First-principles data

LAK on r2SCAN geometries predicts that a Zn atom (bonded to 4 O; 3.73 Å from the defect) at interstitial H (charge -1; as a hydroxyl; nearest metals Ga at 2.5 Å, In at 2.6 Å, Zn at 2.8 Å, In at 3.0 Å and In at 3.1 Å) in a-InGaZnO4 at a low density of 5.24 g/cm³ (remark: such values missed their lab check; a learned potential made the glass; metals trap two of the electrons, and in HSE06 such forms are almost never as stable as charge +1) has a quadrupole coupling C_Q of ⁶⁷Zn of 20.8 MHz.